{"compound": "Pd4Cu3", "space_group": "C2/m", "method": "DFT (r2SCAN)", "mass density [g cm⁻³]": 10.59, "decomposition energy ΔE_d (compound minus competing phases) [meV per atom]": 90, "E_coh [eV atom⁻¹]": 4.03, "DOS at the Fermi level [per eV per atom]": 0.67}
{"compound": "CdInSbTe", "space_group": "R3m", "system": "temperature: 300, mass of: Cd, mass: 300.0", "method": "Boltzmann equation in r2SCAN, with Cd's mass set to 300", "κ_l,avg (300 K, BTE, r2SCAN, mass of one element modified) [W/(m·K)]": 4.47, "largest eigenvalue of κ_lat (r2SCAN, phonon BTE, T = 300 K, one element's mass altered) [W/(m·K)]": 4.91, "r2SCAN BTE phonon thermal conductivity κ_ph in the direction of poorest heat conduction at 300 K, with one element assigned a different mass [W/(m·K)]": 3.60, "κ_L,max/κ_L,min at 300 K (r²SCAN, BTE, mass of one element modified)": 1.36, "direction-averaged κ_L at 300 K without isotope scattering (r2SCAN phonon BTE, modified atomic mass for one element) [W/(m·K)]": 4.55, "average phonon linewidth-to-frequency ratio at 300 K from the r2SCAN Boltzmann transport equation with the mass of one element modified [%]": 1.61}
{"compound": "keithconnite (Pd20Te7)", "method": "r2SCAN+rVV10", "formation energy per atom [eV atom⁻¹]": -0.3}
{"compound": "SnSi2Te6", "space_group": "C2/c, No. 15", "system": "temperature: 600, bands: hse06, carriers: holes, doping: 19", "method": "AMSET without the carriers' screening of phonons (r2SCAN's bands fitted to HSE06's, without spin-orbit coupling)", "AMSET-predicted Seebeck coefficient α at n_h = 10¹⁹ cm⁻³ and T = 600 K [μV K⁻¹]": 388, "AMSET power factor S²σ at optimal hole doping at 600 K [μW/(cm K²)]": 6.2, "peak thermoelectric power factor (PF) for holes along the most favorable axis calculated with AMSET at 600 K [μW/(cm K²)]": 8.9, "AMSET p-type PF_best/PF_worst at 600 K and the optimal doping for the best axis": 1.8, "maximum p-type thermoelectric figure of merit at 600 K (assumed κ_L)": 0.32}
{"compound": "In2Ga3P3S3", "space_group": "Pmm2, No. 25", "method": "hybrid DFT (HSE06)", "formation energy per atom [eV atom⁻¹]": -0.6}
{"compound": "Ga8O5(BO4)(BO3)3", "space_group": "Cm", "method": "hybrid DFT (HSE06)", "calculated bandgap [eV]": 4.8, "experiment": "Ga8O5(BO4)(BO3)3 (C2/m): band gap 4.46 eV (powder, sol-gel synthesis)"}
{"compound": "chalcopyrite silver thioaluminate", "method": "hybrid DFT (HSE06)", "calculated min. direct gap [eV]": 3.16, "experiment": "band gap 3.13 eV (chalcopyrite)"}
{"compound": "(211)-oriented TiIrBe2 surface", "space_group": "Fm-3m, No. 225", "method": "DFT (r2SCAN)", "work function [eV]": 4.3}